Compound & Space group & Theory & Result \\
\hline
monoclinic AgAu$_3$Nb & Cm, #8 & vdW-DF2 & density of states within about 0.4 eV of the Fermi level 0.897 states/eV per atom; energy of mixing from NbAu4 and NbAg4 in the I4/m structure -40.56 meV/atom \\
tetragonal Hf$_2$Pd$_2$V & I4/mmm, #139 & WC & density of states within about 0.4 eV of the Fermi level 0.748 states/eV per atom; spin polarisation near the Fermi level -6.41 %; largest spin moment on one atom 1.832 μB \\